DFT results

Within RPBE//r2SCAN+rVV10, the etch step (*Si)3CF + H(g) → (*Si)2CHF + *Si• (H• breaking the C-Si back bond, from the C side) on F/4H-SiC(000-1) at a coverage of one F on every surface C site (0.98 nm² cell) (remark: not checked against measurements; on the hexagonally stacked one of this polytype's two terraces) is found to have an adsorption energy E_ads before reaction (negative = exothermic) of 0.03 eV, an E_rxn (product minus isolated reactants) of 0.13 eV and a product energy relative to the separated reactants at the best site found of -0.14 eV.